Simulation summary

Crystal	Space group	Functional	Width of the energy range where the principal components of Re ε differ in sign [eV]
lanthanum palladium germanide La2Pd3Ge5	Ibam, orthorhombic	r²SCAN	0.00
palladium germanide Pd8Ge	I4/mmm, tetragonal	r²SCAN	0.00
Hf2GeN	P63/mmc	r²SCAN	0.00
dysprosium palladium silicide DyPd2Si2	I4/mmm, tetragonal	r²SCAN	0.00